Within GGA-PBEsol, Sc2CuAl in P4/mmm, No. 123 is found to have an electronic density of states near the Fermi level (within about 0.4 eV) of 0.730 states/eV per atom, a Voigt–Reuss–Hill shear modulus of 47.80 GPa, a VRH Young's modulus of 121.5 GPa, a c11 of 128.6 GPa, a c12 of 60.56 GPa and a c13 of 74.68 GPa.
Zr substituting for La in LaPd in Pnma (12.5% Zr) was studied in TM, where its electronic density of states near the Fermi level (within about 0.4 eV) equals 0.785 states/eV per atom.
Li3Ta2NbCo3Al3 in Imm2 was studied in WC, where its calculated band gap Eg equals 0.74 eV.
A Pb dopant on a Na site in Na2Ti6O13 in C2/m, No. 12 (site fraction 1/4) was studied in GGA-PBEsol (remark: doubtful), where its energy of substitution equals 2.34 eV.
Within GGA-PBEsol, a neutral Se vacancy in a sheet of PtSe2Br2 (periodic cell with 20 atoms) (remark: doubtful) is found to have an electron affinity (EA) of 5.72 eV.
A (11-20)-oriented surface of SrMgIrO6 in P312, No. 149 (film 7.8 angstroms in thickness) was studied in r²SCAN, where its average nearest-neighbor distance equals 1.861 Å, its extent of the slab's atomic coordinates along the surface normal equals 8.008 Å and its shortest interatomic distance equals 1.473 Å.
Within HSE, a Pb dopant on a Ge site in CaGeO3 perovskite in Pnma, No. 62 (site fraction 1/8) is found to have an energy of substitution of 3.82 eV.
A Pb dopant on an In site (site 2 of 3) in InTe in C2/m, No. 12 (site fraction 1/18) was studied in rVV10, where its calculated E_LUMO − E_HOMO equals 0.000 eV.